DFT-r2SCAN gives an In atom (bonded to 6 O; 3.21 Å from the defect) at interstitial H (charge +1; as a hydroxyl; nearest metals In at 2.4 Å, In at 2.6 Å, Zn at 2.8 Å, Zn at 2.8 Å and Ga at 2.8 Å) in a-InGaZnO4 cooled at a rate of 270 × 10¹² K/s (remark: such values missed their lab check, which had only other elements; a learned potential made the glass) a quadrupole coupling C_Q of ¹¹⁵In of 266 MHz and a field-gradient asymmetry η of 0.63.